Calculated properties

Compound & Symmetry & Case & Functional & Remark & Result \\
\hline
scandium aluminum oxide ScAlO$_3$ & C2/m, monoclinic & (001) slab, 6.4 Å slab & PBE & - & surface energy γ 0.86 J m⁻² \\
Sb2Se2Te & R-3m & sheet, 1 layer & WC+SOC & - & calculated minimum vertical band gap 0.899 eV \\
ZnSiCl$_6$ & R$\bar{3}$, rhombohedral & (10$\bar{1}$0) slab, 5.3 Å slab & HSE06@PBE & doubtful: the cells may differ in a second way, such as a distortion that only some of them made, so their differences needn't come from the stated change & calculated energy gap 4.16 eV \\
ordered Hf$_{0.5}$Ti$_{0.5}$O$_2$ & P2/c, monoclinic & - & HSE06 & - & calculated minimum vertical band gap 4.572 eV \\